r²SCAN predicts that cubic InAs (F-43m) (pulled along [100] under a steady isostatic pressure of 8 GPa, otherwise free to deform, stress and strain zeroed after pressurization) (remark: past the first instability in r2SCAN) has a bond distance r_In–As (bond with the largest elongation, ε_tensile = 20%) of 2.627 Å, a bond distance r_In–As (bond with the largest elongation, ε_tensile = 22.5%) of 2.642 Å, a bond distance r_In–As (bond with the largest elongation, ε_tensile = 25%) of 2.655 Å, a bond distance r_In–As (bond with the largest elongation, ε_tensile = 27.5%) of 2.669 Å, a bond distance r_In–As (bond with the largest elongation, ε_tensile = 30%) of 2.681 Å and a bond distance r_In–As (bond with the largest elongation, ε_tensile = 31.2%) of 2.685 Å.